Within r2SCAN + transition-state theory, interstitial H in amorphous In-Si-Zn oxide (In:Si:Zn = 3:1:2) (145-atom sample no. 6) (remark: a learned potential made the glass; the activation energy is too high, to judge by measurements on In-Ga-Zn oxides) is found to have a log10 of the defect's diffusivity in cm²/s (charge +1, at 100 °C) of -15.3, a log10 of the defect's diffusivity in cm²/s (charge +1, at 200 °C) of -12.5, a log10 of the defect's diffusivity in cm²/s (charge +1, at 300 °C) of -10.7 and a log10 of the defect's diffusivity in cm²/s (charge +1, at 400 °C) of -9.5.
O-site vacancy in amorphous quaternary In–Ga–Zn–O, In:Ga:Zn = 1:3:2 (168-atom cell, configuration 1) was studied in HSE06 (relaxed in HSE06) + transition-state theory with r2SCAN prefactors (remark: a learned potential made the glass; not checked against measurements; corrected for the glass's own relaxation), where its log10 of the defect's diffusivity in cm²/s (at 100 °C, Fermi level at the conduction band minimum, with trapping at charge 0) equals -23.0, its log10 of the defect's diffusivity in cm²/s (at 200 °C, Fermi level at the conduction band minimum, with trapping at charge 0) equals -18.4, its log10 of the defect's diffusivity in cm²/s (at 300 °C, Fermi level at the conduction band minimum, with trapping at charge 0) equals -15.5 and its log10 of the defect's diffusivity in cm²/s (at 400 °C, Fermi level at the conduction band minimum, with trapping at charge 0) equals -13.5.
H interstitial in 2:1:2 (In:Ga:Zn) amorphous In-Ga-Zn oxide (sample average) was studied in HSE06 (relaxed in HSE06) + transition-state theory with r2SCAN prefactors (remark: a learned potential made the glass; the activation energy is too high, to judge by measurements), where its log10 of the defect's diffusivity in cm²/s (at 100 °C, Fermi level at the conduction band minimum, with trapping at charge -1) equals -17.9.
interstitial H in amorphous In-Sn-Zn oxide (In:Sn:Zn = 4:1:1) (150-atom sample no. 5) was studied in HSE06 (relaxed in HSE06) + transition-state theory with r2SCAN prefactors (remark: a learned potential made the glass; the activation energy is too high, to judge by measurements on In-Ga-Zn oxides), where its log10 of the defect's diffusivity in cm²/s (charge +1, at 100 °C) equals -17.8, its log10 of the defect's diffusivity in cm²/s (charge +1, at 200 °C) equals -14.3, its log10 of the defect's diffusivity in cm²/s (charge +1, at 300 °C) equals -12.0 and its log10 of the defect's diffusivity in cm²/s (charge +1, at 400 °C) equals -10.4.
an O vacancy in amorphous In-Ga-Zn oxide (In:Ga:Zn = 2:1:1) (171-atom sample no. 2) was studied in HSE06 + transition-state theory with r2SCAN prefactors (remark: a learned potential made the glass; not checked against measurements; corrected for the glass's own relaxation), where its log10 of the defect's diffusivity in cm²/s (charge +2, at 100 °C) equals -17.3 and its log10 of the defect's diffusivity in cm²/s (charge +2, at 200 °C) equals -13.6.
Within r2SCAN + transition-state theory, a-In-Hf-O (In:Hf = 5:1) containing an H_i defect (155-atom cell, configuration 6) (remark: a learned potential made the glass; the activation energy is too high, to judge by measurements on In-Ga-Zn oxides) is found to have a log10 of the defect's diffusivity in cm²/s (charge +1, at 100 °C) of -21.0, a log10 of the defect's diffusivity in cm²/s (charge +1, at 200 °C) of -16.5, a log10 of the defect's diffusivity in cm²/s (charge +1, at 300 °C) of -13.6 and a log10 of the defect's diffusivity in cm²/s (charge +1, at 400 °C) of -11.6.
Within HSE06 (relaxed in HSE06) + transition-state theory with r2SCAN prefactors, H interstitial in 3:1:2 (In:Al:Zn) amorphous In-Al-Zn oxide (154-atom cell, configuration 1) (remark: a learned potential made the glass; the activation energy is too high, to judge by measurements on In-Ga-Zn oxides) is found to have a log10 of the defect's diffusivity in cm²/s (charge +1, at 100 °C) of -18.3, a log10 of the defect's diffusivity in cm²/s (charge +1, at 200 °C) of -14.7, a log10 of the defect's diffusivity in cm²/s (charge +1, at 300 °C) of -12.4 and a log10 of the defect's diffusivity in cm²/s (charge +1, at 400 °C) of -10.8.
a-In-Ge-O (In:Ge = 5:1) containing an H_i defect (sample average) was studied in DD-PBE0 + transition-state theory with r2SCAN prefactors (remark: a learned potential made the glass; the activation energy is too high, to judge by measurements on In-Ga-Zn oxides), where its log10 of the defect's diffusivity in cm²/s (at 100 °C, Fermi level at the conduction band minimum, with trapping at charge -1) equals -16.8, its log10 of the defect's diffusivity in cm²/s (at 200 °C, Fermi level at the conduction band minimum, with trapping at charge -1) equals -13.6, its log10 of the defect's diffusivity in cm²/s (at 300 °C, Fermi level at the conduction band minimum, with trapping at charge -1) equals -11.6 and its log10 of the defect's diffusivity in cm²/s (at 400 °C, Fermi level at the conduction band minimum, with trapping at charge -1) equals -10.1.
H at an interstitial site in low-density amorphous InGaZnO4, ρ = 4.75 g cm⁻³ (168-atom cell, configuration 7) was studied in r2SCAN + transition-state theory (remark: a learned potential made the glass; the activation energy is too high, to judge by measurements), where its log10 of the defect's diffusivity in cm²/s (at 100 °C, Fermi level at the conduction band minimum, with trapping at charge -1) equals -18.3, its log10 of the defect's diffusivity in cm²/s (at 200 °C, Fermi level at the conduction band minimum, with trapping at charge -1) equals -14.9, its log10 of the defect's diffusivity in cm²/s (at 300 °C, Fermi level at the conduction band minimum, with trapping at charge -1) equals -12.6 and its log10 of the defect's diffusivity in cm²/s (at 400 °C, Fermi level at the conduction band minimum, with trapping at charge -1) equals -11.1.
Within r2SCAN + transition-state theory, interstitial H in amorphous In-Sn oxide (In:Sn = 5:1) (155-atom sample no. 3) (remark: a learned potential made the glass; the activation energy is too high, to judge by measurements on In-Ga-Zn oxides) is found to have a log10 of the defect's diffusivity in cm²/s (charge +1, at 100 °C) of -18.7, a log10 of the defect's diffusivity in cm²/s (charge +1, at 200 °C) of -14.9, a log10 of the defect's diffusivity in cm²/s (charge +1, at 300 °C) of -12.4 and a log10 of the defect's diffusivity in cm²/s (charge +1, at 400 °C) of -10.7.
Within HSE06 (relaxed in HSE06) + transition-state theory with r2SCAN prefactors, interstitial H in amorphous In-Ga-Zn oxide (In:Ga:Zn = 1:1:2) (162-atom sample no. 8) (remark: a learned potential made the glass; the activation energy is too high, to judge by measurements) is found to have a log10 of the defect's diffusivity in cm²/s (at 100 °C, Fermi level at the conduction band minimum, with trapping at charge -1) of -15.6, a log10 of the defect's diffusivity in cm²/s (at 200 °C, Fermi level at the conduction band minimum, with trapping at charge -1) of -12.7, a log10 of the defect's diffusivity in cm²/s (at 300 °C, Fermi level at the conduction band minimum, with trapping at charge -1) of -10.8 and a log10 of the defect's diffusivity in cm²/s (at 400 °C, Fermi level at the conduction band minimum, with trapping at charge -1) of -9.5.
a-In-Ga-O (In:Ga = 2:1) containing an H_i defect (180-atom cell, configuration 4) was studied in HSE06 (relaxed in HSE06) + transition-state theory with r2SCAN prefactors (remark: a learned potential made the glass; the activation energy is too high, to judge by measurements), where its log10 of the defect's diffusivity in cm²/s (charge +1, at 100 °C) equals -17.1 and its log10 of the defect's diffusivity in cm²/s (charge +1, at 200 °C) equals -14.0.
interstitial H in amorphous In2O3 (in cells of 150 atoms) (150-atom sample no. 1) was studied in HSE06 (relaxed in HSE06) + transition-state theory with r2SCAN prefactors (remark: a learned potential made the glass; the activation energy is too high, to judge by measurements on In-Ga-Zn oxides), where its log10 of the defect's diffusivity in cm²/s (charge +1, at 100 °C) equals -17.5, its log10 of the defect's diffusivity in cm²/s (charge +1, at 200 °C) equals -14.1, its log10 of the defect's diffusivity in cm²/s (charge +1, at 300 °C) equals -11.8 and its log10 of the defect's diffusivity in cm²/s (charge +1, at 400 °C) equals -10.3.
V_O defect in amorphous In-Ga oxide, In/Ga = 1/1 (180-atom cell, configuration 1) was studied in HSE06 (relaxed in HSE06) + transition-state theory with r2SCAN prefactors (remark: a learned potential made the glass; not checked against measurements), where its log10 of the defect's diffusivity in cm²/s (at 100 °C, Fermi level at the conduction band minimum, with trapping at charge 0) equals -21.0 and its log10 of the defect's diffusivity in cm²/s (at 200 °C, Fermi level at the conduction band minimum, with trapping at charge 0) equals -16.9.
interstitial H in amorphous In-Hf-Zn oxide (In:Hf:Zn = 3:1:2) (mean over samples) was studied in r2SCAN + transition-state theory (remark: a learned potential made the glass; the activation energy is too high, to judge by measurements on In-Ga-Zn oxides), where its log10 of the defect's diffusivity in cm²/s (charge +1, at 100 °C) equals -18.6, its log10 of the defect's diffusivity in cm²/s (charge +1, at 200 °C) equals -15.0, its log10 of the defect's diffusivity in cm²/s (charge +1, at 300 °C) equals -12.7 and its log10 of the defect's diffusivity in cm²/s (charge +1, at 400 °C) equals -11.1.
Within HSE06 (relaxed in HSE06) + transition-state theory with r2SCAN prefactors, a-Sn-Zn-O (Sn:Zn = 1:2) containing an H_i defect (sample average) (remark: a learned potential made the glass; the activation energy is too high, to judge by measurements on In-Ga-Zn oxides) is found to have a log10 of the defect's diffusivity in cm²/s (charge +1, at 100 °C) of -16.6, a log10 of the defect's diffusivity in cm²/s (charge +1, at 200 °C) of -13.4, a log10 of the defect's diffusivity in cm²/s (charge +1, at 300 °C) of -11.3 and a log10 of the defect's diffusivity in cm²/s (charge +1, at 400 °C) of -9.9.
a-In-Ti-O (In:Ti = 5:1) containing an H_i defect (155-atom cell, configuration 6) was studied in HSE06 + transition-state theory with r2SCAN prefactors (remark: a learned potential made the glass; the activation energy is too high, to judge by measurements on In-Ga-Zn oxides), where its log10 of the defect's diffusivity in cm²/s (charge +1, at 100 °C) equals -18.8, its log10 of the defect's diffusivity in cm²/s (charge +1, at 200 °C) equals -14.9, its log10 of the defect's diffusivity in cm²/s (charge +1, at 300 °C) equals -12.5 and its log10 of the defect's diffusivity in cm²/s (charge +1, at 400 °C) equals -10.8.
Within r2SCAN + transition-state theory, interstitial H in amorphous In-Sn-Zn oxide (In:Sn:Zn = 1:1:1) (150-atom sample no. 1) (remark: a learned potential made the glass; the activation energy is too high, to judge by measurements on In-Ga-Zn oxides) is found to have a log10 of the defect's diffusivity in cm²/s (charge +1, at 100 °C) of -20.9, a log10 of the defect's diffusivity in cm²/s (charge +1, at 200 °C) of -17.0, a log10 of the defect's diffusivity in cm²/s (charge +1, at 300 °C) of -14.4 and a log10 of the defect's diffusivity in cm²/s (charge +1, at 400 °C) of -12.6.
interstitial H in amorphous In-Ga-Zn oxide (In:Ga:Zn = 1:3:6) (mean over samples) was studied in HSE06 (relaxed in HSE06) + transition-state theory with r2SCAN prefactors (remark: a learned potential made the glass; the activation energy is too high, to judge by measurements), where its log10 of the defect's diffusivity in cm²/s (charge +1, at 100 °C) equals -16.3.